Within r2SCAN+D3(BJ), the neutral V(Te) defect (next to 2 Hf and 1 Zr) in ZrHfSe3Te (Pm, No. 6) (cell size N_atoms = 24) is found to have an average outward movement of the atoms coordinating the defect site of 0.032 Å and a largest displacement of a host atom of 0.070 Å.
Within DFT-HSE06, the (010) surface of Zr2ZnSi (Amm2) (9.5 Å film) is found to have an E_vac − E_F of 3.81 eV.
The (001) surface of PbF3 (Fm-3m) (4.5 Å film) was studied in DFT-HSE06, where its mean nearest-neighbor separation equals 2.108 Å, its slab thickness d between the centres of the outermost atoms equals 3.956 Å and its closest atom–atom distance equals 1.978 Å.
Within HSEsol, the Cl(S) defect (site 4 of 4) in GaIn3S4Te2 (Cm, No. 8) (1/12 substitution) is found to have a density of states N(E) averaged over approximately E_F ± 0.4 eV of 0.082 states/eV per atom.
Within SevenNet-l3i5 (machine-learned potential), the Cu(Pd) defect (11-fold site) in AlPd5Nb (P4/mmm, No. 123) (1/20 substitution) is found to have a ΔE_sub of 0.86 eV.
An ultrathin sheet of gray As (R-3m, No. 166) (4-layer stack) was studied in PET-OMat-S+D3(BJ) (machine-learned potential), where its cleavage energy E_cl equals 0.83 J m⁻².
The (0 0 1) face of CoYGe2 (Cmcm, No. 63) (6.1 Å thin film) was studied in DFT-r2SCAN, where its density of states N(E) averaged over approximately E_F ± 0.2 eV equals 0.582 states/eV per atom.
The Au(Cu) defect in chalcostibite CuSbS2 (Pnma, No. 62) (1/8 substitution) was studied in DFT-r2SCAN, where its lattice parameter a equals 6.118 Å, its b-axis lattice constant equals 3.805 Å, its c lattice constant equals 14.64 Å, its avg. dopant–NN distance (4 neighbors) equals 2.485 Å and its volume change per atom equals 1.447 %.
The (0 0 1) face of TlRb2Br3 (Immm, No. 71) (7.2 Å thin film) was studied in DFT-PBEsol, where its valence band maximum below the vacuum level equals 4.60 eV.
The (110) surface of Ta8Cr (I4/mmm) (6.9 Å film) was studied in DFT-r2SCAN, where its E_vac − E_F equals 4.89 eV.
Cu8Pt6CoFe (P-1, No. 2) was studied in DFT-HSE06, where its theoretical electronic band gap equals 0.00 eV.
The Mo(Cu) defect in CuBS2 (I-42d, No. 122) (1/10 substitution) was studied in DFT-r2SCAN (remark: doubtful: the run may have ended in a false, metastable or unconverged electronic or spin state), where its avg. dopant–NN distance (4 neighbors) equals 2.307 Å.
Ag7AuCu (P312, No. 149) was studied in DFT-HSE06, where its E_form equals 0.00 eV/atom.
Within vdW-DF2, the (0 0 1) face of BiLuO4 (P2/c, No. 13) (8.1 Å thin film) is found to have a theoretical minimum direct band gap of 1.118 eV.
Within BEEF-vdW, the neutral V(La) defect (8-fold site) in La5Sb3Br (P6_3/mcm, No. 193) (cell size N_atoms = 36) is found to have a density of states N(E) averaged over approximately E_F ± 0.4 eV of 0.876 states/eV per atom.
Within LAK, a neutral I-on-Te antisite in K2TeBr4I2 (I4/m) (36-atom cell, from the pure elements) (remark: doubtful: it includes the strain energy of another functional's geometry) is found to have a formation energy of 2.43 eV.